Calculated properties

isolated Hf⁰–Os⁰ atom pair, minimum-energy electronic state among those found / scalar-relativistic r2SCAN / ε_HOMO(R = 1.6 Å) -4.12 eV / ε_HOMO(R = 1.8 Å) -4.57 eV / ε_HOMO(R = 2 Å) -3.86 eV